Computed values

Task: estimate the r2SCAN result for the B_i defect in Fe2Sr2OSe2F2 in I4/mmm.
Answer: binding energy of one added B atom -2.24 eV, volume that one added B atom takes up 21.2 Å³ and change of the cell's net moment with one B atom added 3 μB

Q: What does r2SCAN give for the B_i defect in Sc8C3N in R-3m?
A: The binding energy of one added B atom is -0.08 eV, the volume that one added B atom takes up is 6.7 Å³ and the change of the cell's net moment with one B atom added is 0.00 μB.

Task: estimate the r2SCAN result for the B_i defect in hafnium titanium nitride HfTi2N2 in Immm.
Answer: binding energy of one added B atom 0.66 eV, volume that one added B atom takes up 2.6 Å³ and change of the cell's net moment with one B atom added 0.00 μB

Q: What does r2SCAN give for the B_i defect in Zr3SiO8 in I-42m (remark: with the framework broken)?
A: The binding energy of one added B atom is -4.25 eV.

Task: estimate the r2SCAN result for the B_i defect in hafnium aluminum carbide Hf2Al4C5 in R-3m.
Answer: binding energy of one added B atom 0.69 eV, volume that one added B atom takes up -0.2 Å³ and change of the cell's net moment with one B atom added 0.00 μB

Task: estimate the r2SCAN result for the B_i defect in Sc-Rh-Al compound ScRhAl5 in P4/mmm.
Answer: binding energy of one added B atom -1.22 eV, volume that one added B atom takes up 10.9 Å³ and change of the cell's net moment with one B atom added 0.00 μB

Q: What does r2SCAN give for interstitial B in GdGaO3 in Pnma (remark: with the framework broken)?
A: The binding energy of one added B atom is -4.84 eV.

Q: What does r2SCAN+rVV10 give for the B_i defect in ZB InP (remark: may include the filling of a band)?
A: The binding energy of one added B atom is -4.09 eV.

Task: estimate the r2SCAN result for the B_i defect in rhodium boride Rh7B3 in P63mc.
Answer: binding energy of one added B atom 0.11 eV, volume that one added B atom takes up 7.6 Å³ and change of the cell's net moment with one B atom added 0.00 μB

Task: estimate the r2SCAN result for the B_i defect in manganese iron silicide MnFe14Si in Cmmm.
Answer: binding energy of one added B atom -0.59 eV, volume that one added B atom takes up 8.7 Å³ and change of the cell's net moment with one B atom added -0.33 μB

Task: estimate the r2SCAN result for the B_i defect in copper germanide Cu5Ge2 in Cmcm (remark: sensitive to the k-mesh).
Answer: binding energy of one added B atom -1.19 eV

Task: estimate the r2SCAN result for the B_i defect in orthorhombic NiSi in Pnma.
Answer: binding energy of one added B atom -2.14 eV, volume that one added B atom takes up 6.0 Å³ and change of the cell's net moment with one B atom added 0.00 μB

Q: What does r2SCAN+rVV10 give for the B_i defect in hexagonal CdTe (remark: with the framework broken)?
A: The binding energy of one added B atom is -3.92 eV.

Task: estimate the r2SCAN+rVV10 result for the B_i defect in silver tin antimonide AgSn2Sb3 in Cc (remark: with the framework broken).
Answer: binding energy of one added B atom -2.61 eV

Task: estimate the r2SCAN result for the B_i defect in zirconium gallium carbide Zr5Ga2C3 in R-3m.
Answer: binding energy of one added B atom 0.33 eV, volume that one added B atom takes up -4.6 Å³ and change of the cell's net moment with one B atom added 0.00 μB

Q: What does r2SCAN give for the B_i defect in tantalum aluminum nitride Ta3Al2N in P4132 (remark: with one N atom pushed out of its site)?
A: The binding energy of one added B atom is -1.93 eV and the volume that one added B atom takes up is 11.0 Å³.